Computed values

Task: estimate the r2SCAN+rVV10 result for a film of P6_3/mmc Ti2AlN(0001) on Fm-3m BaO(100), lattice match 2 (remark: this method failed a lab check: work of separation).
Answer: interfacial work of separation 1.05 J/m²

Q: What does r2SCAN+rVV10 give for a film of Fm-3m Co2FeAl(111) on P6_3mc CdS(10-10) (remark: this method failed a lab check: work of separation)?
A: The interfacial work of separation is 2.12 J/m².

Q: What does r2SCAN+rVV10 give for GeO2(110) (rutile structure) with a Cu(001) overlayer (remark: this method failed a lab check: a work of adhesion's change between two substrates)?
A: The interfacial work of separation is 1.54 J/m², the metal–substrate work of adhesion Wa (not exceeding 2σ_metal) is 1.54 J/m² and the contact angle is 104 °.

Task: estimate the r2SCAN+rVV10 result for I4/mmm In(110) on I-43d Cu15Si4(100).
Answer: interfacial work of separation 1.97 J/m², shortest nearest-neighbor distance across the interface 2.59 Å and work function of the film minus that of the substrate -0.581 eV

Q: What does r2SCAN+rVV10 with HSE06 band edges give for the R-3c IrF3(0001)/P3_121 AlPO4(0001) heterojunction?
A: The hole barrier from the film into the substrate is 2.35 eV and the electron barrier from the substrate into the film is -2.26 eV.

Q: What does r2SCAN+rVV10 give for a film of Pmc2_1 InGaN2(100) [wurtzite (11-20)] on Fddd Ag2SeO4(001)?
A: The interfacial work of separation is 1.27 J/m², the shortest nearest-neighbor distance across the interface is 1.92 Å and the interfacial dipole is -0.247 eV.

Task: estimate the r²SCAN result for La5Os2O12 (C2/m).
Answer: first-step magnesium uptake by weight of starting material 0.8 %

Q: What does r2SCAN+rVV10 give for a film of P-3m1 CaCd2P2(10-11) on Cmcm La3TaO7(110)?
A: The interfacial work of separation is 0.894 J/m², the shortest nearest-neighbor distance across the interface is 2.16 Å and the interfacial dipole is 1.87 eV.

Task: estimate the r2SCAN with HSE06 band edges result for ZnTe(001) contacted by HfSi (remark: this method failed a lab check: a barrier's change between two contacts on one III–V crystal; this method failed a lab check: a barrier's change between two nitrides or other such compounds on Si or Ge).
Answer: ΦBn 1.23 eV and ΦBp 0.731 eV

Task: estimate the r2SCAN+rVV10 with HSE06 band edges result for the R-3c GaBO3(10-14)/Fm-3m CaO(100) heterojunction.
Answer: hole barrier from the film into the substrate -3.32 eV and electron barrier from the substrate into the film -2.32 eV

Q: What does r2SCAN+rVV10 give for Pm-3m Cu3Au(100) on Pm-3n Nb3Pt(100)?
A: The interfacial work of separation is 4.22 J/m², the shortest nearest-neighbor distance across the interface is 2.52 Å and the work function of the film minus that of the substrate is 0.212 eV.

Q: What does r2SCAN+rVV10 give for a film of Fm-3m Co2MnGe(110) on Fm-3m Rb2Se(110)?
A: The shortest nearest-neighbor distance across the interface is 2.45 Å and the interfacial dipole is 3.06 eV.

Task: estimate the r2SCAN+rVV10 result for a film of P6_3/mmc Mg(0001) on Pmn2_1 Cu2ZnSiS4(010).
Answer: shortest nearest-neighbor distance across the interface 2.56 Å and interfacial dipole -0.258 eV

Task: estimate the r²SCAN result for Si(100) contacted by Mo3Si.
Answer: interfacial energy σ 1.53 J/m²

Task: estimate the r2SCAN+rVV10 with HSE06 band edges result for the Amm2 BaTiO3(100)/P2_1/c Ca3WO6(001) heterojunction.
Answer: hole barrier from the film into the substrate 0.555 eV and electron barrier from the substrate into the film -0.549 eV

Task: estimate the r2SCAN with hybrid band edges result for a-Ga0.7Ta0.3O1.8/GaN (remark: a learned potential made the glass).
Answer: hole barrier from the semiconductor into the insulator 1.22 eV

Q: What does r2SCAN+rVV10 give for a film of Pmmn CuTe(001) on Cmc2_1 ZrGeTe4(010)?
A: The shortest nearest-neighbor distance across the interface is 3.69 Å and the interfacial dipole is -0.0820 eV.

Task: estimate the r2SCAN+rVV10 with HSE06 band edges result for the P-1 HfZrO4(101) [baddeleyite (-101)]/P6_3mc ZnO(10-10) heterojunction.
Answer: hole barrier from the film into the substrate -0.214 eV and electron barrier from the substrate into the film 2.63 eV

Q: What does r2SCAN+rVV10 give for Pmc21 AlGaN2(100) [wurtzite (11-20)] on P4/ncc Sr3SiO5(110)?
A: The interfacial work of separation is 1.55 J/m², the shortest nearest-neighbor distance across the interface is 1.79 Å and the interfacial dipole is 2.91 eV.

Task: estimate the r2SCAN+rVV10 result for Ti5CuBi3 (P6_3/mcm).
Answer: calculated band gap Eg 0.00 eV

Task: estimate the r2SCAN+rVV10 with HSE06 band edges result for R-3c CaCO3(0001) contacted by Fm-3m CoSi2(111) (remark: this method failed a lab check: a barrier's change between two metals on one substrate).
Answer: ΦBn 3.21 eV and ΦBp 3.92 eV

Task: estimate the HSE result for GeSi7 (P-43m).
Answer: minimum direct CB1–CB2 splitting near the CBM (HSE06, up to 5 eV) 0.28 eV

Q: What does r2SCAN+rVV10 with HSE06 band edges give for TiO2(001) (anatase structure) with an Ag(111) overlayer?
A: The ΦBn is 0.142 eV.
As measured, Ag on TiO2 has a Schottky barrier for electrons of 0.9 eV (approximate, junction annealed in air at 250 C, I-V).

Q: What does r2SCAN+rVV10 give for a film of F-43m ZnS(110) on Cmc2_1 Rb2Se3(010), lattice match 2?
A: The interfacial work of separation is 0.380 J/m², the shortest nearest-neighbor distance across the interface is 2.52 Å and the interfacial dipole is 2.33 eV.